Calculated properties

| Formula | System | Functional | Remark | Result |
|---|---|---|---|---|
| clean Ge(111)-(2×2) adatom reconstruction | neutral N atom on Ge's site, 1.66 nm² simulation cell | r2SCAN+rVV10 | includes a rearrangement of the surface | mean length of the N atom's bonds to the host (in an adatom's place) 1.92 Å; mean length of the N atom's bonds to the host (in the top atomic layer (a site that bears an adatom)) 1.94 Å; average bond length between N in the second atomic layer and its host neighbors 2.04 angstrom |
| H-covered Si(001)-2×1, strained by −1.5% in its plane | neutral N atom on Si's site, 2.29 nm² cell | r2SCAN+rVV10 | includes a rearrangement of the surface | average N–host bond length in the topmost atomic layer 1.96 angstrom; mean nitrogen–host bond length in the third atomic layer between the dimer rows 1.83 angstrom; average length of the N–host bonds in the third atomic layer, directly beneath a dimer row 1.80 angstrom; mean nearest-neighbour N–host distance in the fourth atomic layer, between dimer rows 1.83 angstrom; average N bond length to host neighbours, layer 4 (under a dimer row) 1.98 angstrom; average N–host bond length for N in the sixth atomic layer 1.84 angstrom |